According to ωB97M-V//ωB97X-D3(BJ), the gas-phase dissociative electron attachment e⁻ + Ca(allyl)2 → Ca(allyl) + allyl⁻ (remark: not checked against measurements) has a thermochemical reaction threshold ΔE(0 K) of 2.14 eV.
At the harmonic transition-state theory on rev-vdW-DF2 level, the elementary step CHOH* + * → CH* + OH* on Mo(110) (remark: this method missed its lab check on barriers) shows a 200 °C forward rate constant, log10(k/s⁻¹) of 11.5, a 300 °C forward rate constant, log10(k/s⁻¹) of 11.9, a 400 °C forward rate constant, log10(k/s⁻¹) of 12.1 and a log10 of the reverse rate coefficient in s⁻¹ per surface site at 300 °C, for unit coverages of the reacting species of -7.8.
At the HSE06 hybrid DFT level, wurtzite Al0.75Sc0.25N with Ca on 2.08% of the cation sites and Zr on 2.08% of the cation sites (stress-free, one quasi-random Al34Sc12ZrCaN48 cell, single domain) (remark: not checked against measurements) shows a piezoelectric tensor component e$_{33}$ of 2.24 C/m2, a piezoelectric tensor component e$_{31}$ of -0.69 C/m2, a piezoelectric tensor component e$_{15}$ of -0.29 C/m2 and a piezoelectric stress constant e$_{31}$,f of a clamped thin film of -1.89 C/m2.
At the ωB97M-V//ωB97X-D3(BJ) level, the gas-phase ion-pair formation e⁻ + n-Si4H10 → SiH3SiH2SiH2SiH2⁺ (rearranged) + H⁻ + e⁻ (parent molecule: tetrasilane) (remark: not checked against measurements) shows a thermochemical reaction threshold ΔE(0 K) of 9.35 eV.
At the rev-vdW-DF2 level, the reaction ZnF2* → ZnF* + F* on Rh(111) shows a breaking Zn-F bond distance at the TS of 2.40 angstrom, a modulus of the imaginary harmonic frequency of the transition structure on a rigid slab of 64 1/cm, a net Bader charge on the adsorbate in the activated complex of -0.43 e and a ΔZPE‡ (forward) of -0.01 eV.
At the r2SCAN ΔSCF on r2SCAN+rVV10 geometries level, a Cl atom (bonded to Si of the surface; 1.6 Å above the adsorbate-free surface's top heavy atom) of reacted InCl3 (split into In (on Si) and 3 × Cl (on Si)) on bare Si(100), with buckled dimers (p(2×2)) (coverage 0.85 per nm²) (remark: not checked against measurements; other products may be lower) shows a Cl 2p3/2 core-level shift (CLS) from the line of Cl bound to In in gas-phase InCl$_{3}$ of -2.19 eV, a Cl 2p3/2 initial-state shift vs. In-bound Cl in InCl$_{3}$(g) of -0.39 eV and a final-state effect on the Cl 2p3/2 core-electron binding energy shift from Cl bonded to In in gaseous InCl$_{3}$ of -1.80 eV.
According to scalar-relativistic r2SCAN, a two-atom system of uncharged Zr and Ba in free space (most stable electronic state found, plus sign indicates excess positive charge on the Ba side) has a dipole at 0.35 Å internuclear separation of -3.54 D, a dipole at 0.4 Å internuclear separation of -4.09 D, a dipole at 0.45 Å internuclear separation of -3.50 D, a dipole at 0.5 Å internuclear separation of -2.57 D, a dipole at 0.6 Å internuclear separation of -1.62 D and a dipole at 0.7 Å internuclear separation of -0.73 D.
At the PBEsol (partly with r2SCAN force constants) + T-matrix and Boltzmann transport level, silicon-site magnesium in beta-trisilicon tetranitride (charge -2, defect conc. 1E20 cm-3, w/o free-carrier scattering) (remark: the same calculation in r2SCAN missed its lab check on dopants that give free carriers; the defect's scattering is probably a little low; this method makes the pure crystal's conductivity far too high) shows an avg. phonon-defect scattering rate (ΔIFC only, f = 2 THz) of 1.1 ns⁻¹, an avg. phonon-defect scattering rate (ΔIFC only, f = 3 THz) of 12 ns⁻¹, an avg. phonon-defect scattering rate (ΔIFC only, f = 4 THz) of 22 ns⁻¹, an avg. phonon-defect scattering rate (ΔIFC only, f = 6 THz) of 190 ns⁻¹, an avg. phonon-defect scattering rate (ΔIFC only, f = 8 THz) of 170 ns⁻¹ and an avg. phonon-defect scattering rate (ΔIFC only, f = 12 THz) of 110 ns⁻¹.
According to RPBE//r2SCAN+rVV10, the reaction Ga(py)* + 3 F* → Ga vacancy + GaF3(py)(g) (py = pyridine) at a top Ga atom (originally bonded to 3 F and 2 O) on fluorinated (010)-oriented beta-phase Ga$_{2}$O$_{3}$, fluorine areal density 11.6×10¹⁴ cm⁻² (1.37 nm² slab cell) (remark: not checked against measurements; the surface is metastable, as it has a lower form) has an energy cost of releasing the etch product from the surface into the gas phase of 1.92 eV.
According to ωB97X-D3(BJ), gaseous GeCp(OH)⁻ (doublet, rearranged, anion of: (cyclopentadienyl)(hydroxo)germanium) has a distance between the closest pair of germanium and carbon atoms of 2.288 angstrom and a Ge–O distance of 1.838 angstrom.
According to detailed balance with unit sticking on RPBE//rev-vdW-DF2, H2 adsorbed on Co/Si-terminated CoSi2(110) (remark: the same calculation in rev-vdW-DF2 missed its lab check on binding energies) has a log₁₀ of the desorption rate coefficient in s⁻¹ at 200 °C of 13.1, a log₁₀ of the desorption rate coefficient in s⁻¹ at 300 °C of 13.3 and a log₁₀ of the desorption rate coefficient in s⁻¹ at 400 °C of 13.5.
According to HSE06 hybrid DFT, an oxygen-site vacancy adjacent to oxygen-site fluorine in α-quartz germanium(IV) oxide (in the lowest-lying minimum on its diffusion path) (remark: a rival form or path lies close; not checked against measurements) has a P$_{min}$ (q = +1, E$_{F}$ at VBM), lowest principal value of the elastic dipole tensor P$_{ij}$ (P > 0 for expansion) of -4.6 eV, a middle of the three eigenvalues of the elastic dipole P, charge state q = +1, Fermi level pinned at the VBM, P > 0 for expansion of -3.7 eV and a largest principal value of the elastic dipole tensor in charge state +1 with the Fermi level at the VBM (positive for lattice expansion) of 1.1 eV.
At the GGA-PBEsol level, Pt (platinum) (space group #225) (under (111)[$\bar{1}$$\bar{1}$2] shear, all other stress components relaxed) (remark: the same calculation in r2SCAN missed its lab check; sensitive to the electronic smearing; in r2SCAN an instability sets in before the peak) shows a τ$_{ideal}$ (true shear stress, first peak) of 6.25 GPa.
According to r2SCAN meta-GGA, an O atom (bonded to 3 In and 1 Zn; 2.53 Å from the defect) at an O vacancy holding two H (charge 0; as two H on metals; the missing O was bonded to 3 In and 1 Zn; nearest metals In at 2.0 Å, In at 2.5 Å, Zn at 2.5 Å, In at 2.7 Å and In at 2.8 Å) in amorphous oxide with a metal composition of In:Ga:Zn = 5:1:3 (remark: such values missed their lab check; a learned potential made the glass; includes a lasting rearrangement of the glass) has a ¹⁷O QCC (C_Q) of 2.82 MHz and a η (EFG) of 0.59.
According to PBEsol on HSE06 geometries, Os on Ga's site in InGaZnO4 (space group P2/m) (Ga and Zn ordered in rows, charge +3, spin 1, about Cs symmetry, nucleus: Os with 5 O at 1.76 to 2.06 Å, part of the defect and with the most spin) (remark: transition-metal guests' couplings missed their lab check; the orbital term is left out, and may be large; the isotropic part lacks core polarization) has a ¹⁸⁹Os anisotropic hyperfine parameter b (A$_{∥}$ = a + 2b) of 34.4 MHz.
According to transition-state theory on optB88-vdW//r2SCAN+rVV10, the reaction HfCp(NMe2)3 → Hf(C5H5)(NMe2)2* + NMe2* (HfCp(NMe2)3 = (cyclopentadienyl)tris(dimethylamido)hafnium) at a full inhibitor layer of 1,3-dimethylimidazol-2-ylidene (bound by IMe → C5H7N2* + ½ H2; 3.8 per nm²) on Ru (0001), bare (A = 1.57 nm², P = 10 Pa) (remark: not checked against measurements; a surface atom is drawn up, over an unknown barrier; from a constrained structure, not a true saddle; the final products' energy is unknown; with estimated vibrations) has a log₁₀ of the net reaction rate per surface site (s⁻¹) at 150 °C, side reactions ignored of -60.6, a log₁₀ of the net reaction rate per surface site (s⁻¹) at 250 °C, side reactions ignored of -50.3 and a log₁₀ of the net reaction rate per surface site (s⁻¹) at 350 °C, side reactions ignored of -43.3.
According to HSE06 (relaxed in HSE06), a-In-Ga-Zn-O (In:Ga:Zn = 2:1:2) containing an O_i defect (site where the defect of charge 0 relaxes into a peroxide species, one O with Ga and In neighbors at 1.98 and 2.24 Å, its partner with Zn neighbors at 1.95 and 1.99 Å) (remark: a learned potential made the glass; not checked against measurements, and a related check on crystals missed; one site in one model; a lower form of another sort isn't counted) has a charge-state transition level (0/1-) under the CBM of 0.23 eV, a charge-state transition level (1-/2-) under the CBM of 1.52 eV, a charge-state transition level (0/1-) referenced to the VBM of 2.04 eV and a charge-state transition level (1-/2-) referenced to the VBM of 0.75 eV.
At the DD-r2SCAN level, Rh on Si's site in 3C-SiC (space group F-43m) (in its lowest form at each charge) (remark: not checked against measurements) shows a relaxation volume in charge state +1 with the Fermi level at the valence band maximum of 4.2 Å³, a relaxation volume at charge +1, Fermi level at the bottom of the conduction band of 3.9 Å³, a linear strain dependence of the formation energy under in-plane biaxial tension on (001), defect charge +1, Fermi level pinned at the valence band edge of -83 meV/% and a formation energy change per unit tensile strain under [110] uniaxial stress, q = +1, E$_{F}$ at the valence band maximum of -44 meV/%.
At the r2SCAN ΔSCF on r2SCAN+rVV10 geometries level, a surface O atom (bonded to Si, and to Ta of the adsorbate; 0.4 Å below the adsorbate-free surface's top heavy atom; one of 3 alike) beside the adsorbed product of the step O-H* + (O)2TaCl3* → (O)3TaCl2* + HCl (earlier: TaCl5 binds at O-H and loses Cl as HCl, then the grafted group loses Cl as HCl to another O-H) on a-SiO$_{2}$ (4.1 OH/nm²) (coverage = 0.69/nm2) (remark: its lab check passed, but had no case like this; one small patch, and a learned potential made the glass; the surface is metastable, as it has a lower form; the product may have lower forms) shows an O 1s binding energy (referenced to the vacuum level of the adsorbate-free surface, calibrated to one measured line) of 537.79 eV, an O 1s BE shift from the substrate signal of -0.42 eV, an initial-state contribution to the O 1s core-level shift relative to the substrate peak of 0.29 eV and a final-state contribution to the O 1s core-level shift relative to the substrate peak of -0.71 eV.
According to optB88-vdW//rev-vdW-DF2, the reaction 2 NH2* → NH3* + NH* on Mo/N-terminated β-Mo2N(001) (remark: not checked against measurements; the program warned about an electronic state) has an energy change of the surface reaction, each species adsorbed on its own of -0.01 eV.
According to scalar-relativistic LDA, a two-atom system of uncharged C and Ti in free space (lowest state found, impact parameter b = 0, vs. E$_{cm}$) (remark: not checked against measurements) has an apsis of the collision at 1 eV of 1.166 angstrom, an apsis of the collision at 3 eV of 1.128 angstrom, an apsis of the collision at 10 eV of 1.034 angstrom, an apsis of the collision at 30 eV of 0.895 angstrom, an apsis of the collision at 100 eV of 0.705 angstrom and an apsis of the collision at 300 eV of 0.520 angstrom.
At the scalar-relativistic PBE0 level, an isolated pair of neutral Li and Nb atoms (lowest electronic state found, head-on collision, by centre-of-mass energy) (remark: not checked against measurements) shows an apsis of the collision at 1 eV of 1.783 angstrom, an apsis of the collision at 3 eV of 1.572 angstrom, an apsis of the collision at 10 eV of 1.240 angstrom, an apsis of the collision at 30 eV of 0.983 angstrom, an apsis of the collision at 100 eV of 0.713 angstrom and an apsis of the collision at 300 eV of 0.501 angstrom.
According to HSE06 hybrid DFT, a C dangling bond (backed by three Si, a C adatom over a second-layer C) near the interface of nitrided SiO2 on the polar faces of 4H-SiC (0.5 Å into the amorphous SiO2 from interface 1, the Si face, (0001), of 4H-SiC against nitrided SiO2, total charge +1, reaction: C-H + H on an anion → bare C + H2) (remark: one path at one site in one model; the bonds that change differ from those named; an end point may not be fully relaxed; the path dips below its start; the reactants have a lower arrangement; this method missed its lab check) has a ΔE$_{rxn}$ of 0.27 eV.
According to harmonic transition-state theory on rev-vdW-DF2, splitting of chemisorbed TaCl$_{5}$ into adsorbed TaCl$_{4}$ and a chlorine adatom on Al-terminated Al$_{3}$Ta(110) (remark: this method missed its lab check on barriers; the program warned about an electronic state) has a 200 °C forward rate constant, log10(k/s⁻¹) of 9.7, a 300 °C forward rate constant, log10(k/s⁻¹) of 10.3, a 400 °C forward rate constant, log10(k/s⁻¹) of 10.6, a log10 of the reverse rate coefficient in s⁻¹ per surface site at 300 °C, for unit coverages of the reacting species of 1.5 and a reactive sticking coefficient at 300 °C (log10) of 0.0.